First-principles data

## bare W(110) vs. a-SiO2 (4.1 OH/nm²), initial uptake of bis(2,4-dimethylpentadienyl)ruthenium with no inhibitor, precursor at 10 Pa
transition-state theory on optB88-vdW//r²SCAN+rVV10 (no better than guessing on published processes) results
remark: r2SCAN+rVV10 missed its lab check on sticking probabilities; first steps on ideal surfaces, not a film's selectivity; one patch of a glass that a learned potential made; the limits are for a further step that takes 1 s or no time; the slab has a lower form; this approach missed its lab check on selectivity; uptake on SiO2 is rough; uptake on W(110) may be too high
lower limit of log_10[R_uptake(W(110))/R_uptake(SiO2)] at 150 °C: 0.0
orders of magnitude by which uptake on W(110) is faster than on SiO2 at 150 °C, upper limit: 6.0